Computed values

## NiCl₂/SiCl₄/H₂ thermal ALD process for Ni₂Si on Ni-terminated δ-Ni₂Si(100) (indexed with b < a < c), doses: 10 Pa for 2 s then 100 Pa for 10 s then 100 Pa for 10 s, with 5 s purges
a mean-field microkinetic model on rev-vdW-DF2 (worse than guessing on published processes) results
remark: this model missed its lab check; growth may be false or begin too cold, as the functionals may put it too far downhill; growth from the precursor alone may be false; rests on which adsorbates are assumed to crowd each other; the precursor would condense; the film may be impure; by-products leave only because the model's crowding weakens their binding; near this end, growth may be false, as a reactant would probably just condense; near this end, more of the metal goes into another compound than into the film
highest temperature of the ALD window (scanned from 50 to 400 °C): 150 °C

## thermal ALD Cu on Cu(111), pulse sequence [CuCl]3 → SiH(CH₃)₃, doses: 10 Pa for 2 s then 100 Pa for 10 s, with 5 s purges
a mean-field microkinetic model on r2SCAN+rVV10//rev-vdW-DF2 (worse than guessing on published processes) results
remark: this model missed its lab check; growth may be false or begin too cold, as the functionals may put it too far downhill; near this end, growth counts as unlimited only by its amount, and may be saturated
highest temperature of the ALD window (scanned from 50 to 400 °C): 325 °C